Calculated properties

Within HISS, an O vacancy near the interface of orthorhombic HfO<sub>2</sub>(100) on amorphous SiO<sub>2</sub> (o-HfO<sub>2</sub>, 0.3 Å from interface 2, 2×Hf + 1×Si coordination) (remark: one site in one model; the same calculation in HSE06 missed its lab check) is found to have an effective correlation energy U_eff at charge state -1 of 0.42 eV.

H_i near the a-Al<sub>2</sub>O<sub>3</sub>/a-Si<sub>3</sub>N<sub>4</sub> interface (2.4 Å inside a-Si<sub>3</sub>N<sub>4</sub> from interface 2, coordinated by 1 N (q = +1) or 1 Si (q = -1)) was studied in TASK (remark: one site in one model; not converged with the cell's size; its depth differs with its charge; the same calculation in HSE06 missed its lab check), where its effective correlation energy U_eff at charge state 0 equals -3.98 eV.